First-principles data

Within DFT-HSE06, the (100) surface of PdV [Pnma, #62] (9.2 Å film) is found to have a calculated bandgap energy of 0.00 eV.
Within DFT-HSE06, the (10-10) surface of Au5Al [P-62m] (4.3 Å film) is found to have a calculated bandgap energy of 0.00 eV.
Within BEEF-vdW, In5GeS4 [I4/m] is found to have a calculated bandgap energy of 0.00 eV.
Within DFT-HSE06, the (001) surface of Au2Y [I4/mmm, #139] (13.4 Å film) is found to have a calculated bandgap energy of 0.00 eV.
Co2Pt [Pnma] was studied in HSE03, where its calculated bandgap energy equals 0.00 eV.
The (11-20) surface of NiSiP2 [P3m1, #156] (8.6 Å film) was studied in HSE03, where its calculated bandgap energy equals 0.00 eV.
The (010) surface of CuYSrSe3 [P21/m, #11] (8.1 Å film) was studied in DFT-HSE06, where its calculated bandgap energy equals 2.65 eV.
AlPtCa [Pnma, #62] was studied in DFT-HSE06, where its calculated bandgap energy equals 0.00 eV.
Within DFT-HSE06, the (010) surface of Sc2Ga3AlN6 [Cmmm] (19.2 Å film) is found to have a calculated bandgap energy of 1.52 eV.
Within HSE06+D3(BJ), a sheet of In6TeS2Se3 [Cm] (2 layers) is found to have a calculated bandgap energy of 1.86 eV.
The (010) surface of TaHf5C6 [C2/m, #12] (4.9 Å film) was studied in DFT-r2SCAN, where its calculated bandgap energy equals 0.00 eV.
Within HSEsol, a (110) film of CdSnSb2 (about 14 Å thick, with P for the outermost Sb) is found to have a calculated bandgap energy of 0.67 eV.
Within DFT-PBEsol, a (110)-oriented film of Rh4RuHf5 (about 9 Å thick) is found to have a calculated bandgap energy of 0.00 eV.
A (100)-oriented film of TaMg2N3 (about 10 Å thick ({11-20} on the underlying hexagonal axes), with Zn for the outermost Mg) was studied in HISS, where its calculated bandgap energy equals 4.10 eV.
Within HSE12s, a (100)-oriented film of ZnPt2SrGe (about 9 Å thick (on the ordered crystal's own axes), with Pd for the outermost Pt) is found to have a calculated bandgap energy of 0.00 eV.
The (10-10) surface of In2ScN3 [P-3m1, #164] (11.3 Å film) was studied in DFT-HSE06, where its calculated bandgap energy equals 0.00 eV.